First-principles data

Crystal & Space group & Theory & Result \\
\hline
ordered Sr$_{0.5}$Ca$_{0.5}$N$_{2}$ & C2 & optB88-vdW & density of states within about 0.4 eV of the Fermi level 0.480 states/eV per atom \\
Lu$_{2}$SbTe & C2/m & optB88-vdW & density of states within about 0.4 eV of the Fermi level 0.395 states/eV per atom \\
AgNi$_{3}$AuSn & R3m & DFT-r2SCAN & density of states within about 0.4 eV of the Fermi level 1.051 states/eV per atom; highest zone-centre vibration of the computed cell 308.7 cm⁻¹ \\
B2 ScZn & Pm-3m & DFT-PBEsol & density of states within about 0.4 eV of the Fermi level 0.863 states/eV per atom; highest zone-centre vibration of the computed cell 217.2 cm⁻¹ \\